Computed values

monoclinic CaAu₃Sn₂ (#12); r2SCAN meta-GGA; partial DOS of Ca 3d states at EF per eV and Ca atom: 0.25; partial DOS of Au 5d states at EF per eV and Au atom: 0.080; partial DOS of Sn 5s states at EF per eV and Sn atom: 0.074; partial DOS of Sn 5p states at EF per eV and Sn atom: 0.41